Computed values

H-covered AlN(0001) surface with (2×2) periodicity and N adatoms, reaction CH3(g) + H* → CH4(g) (abstraction by a radical) at a surface N adatom, in-plane supercell area 1.00 nm²; r2SCAN+rVV10; C-H distance at the transition state (a bond that the reaction forms) 1.24 Å; N-H distance at the transition state (a bond that the reaction breaks) 1.35 Å; lower bound on the transition state's imaginary frequency 1025 cm-1
otherwise clean (101̄0)-oriented GaN surface, reaction CH3* + H* → CH4(g) (recombinative desorption) at two bonded surface atoms (B-CH3 and N-H), in-plane supercell area 1.32 nm²; r2SCAN+rVV10; C-H distance at the transition state (a bond that the reaction forms) 1.33 Å; B-C distance at the transition state (a bond that the reaction breaks) 1.92 Å; N-H distance at the transition state (a bond that the reaction breaks) 1.40 Å; lower bound on the transition state's imaginary frequency 1379 cm-1
otherwise clean (110)-oriented GaAs surface, reaction CH3* + H* → CH4(g) (recombinative desorption) at two bonded surface atoms (Ga-CH3 and N-H), in-plane supercell area 1.35 nm²; r2SCAN+rVV10; C-H distance at the transition state (a bond that the reaction forms) 1.41 Å; Ga-C distance at the transition state (a bond that the reaction breaks) 2.21 Å; N-H distance at the transition state (a bond that the reaction breaks) 1.37 Å; lower bound on the transition state's imaginary frequency 1558 cm-1
otherwise clean InAs(110), reaction C2H5* + H* → C2H6(g) (recombinative desorption) at two top atoms that face each other across a trough (In-C2H5 and As-H), 1.57 nm² cell; r2SCAN+rVV10; C-H distance at the transition state (a bond that the reaction forms) 1.60 Å; In-C distance at the transition state (a bond that the reaction breaks) 2.40 Å; As-H distance at the transition state (a bond that the reaction breaks) 1.73 Å; lower bound on the transition state's imaginary frequency 1092 cm-1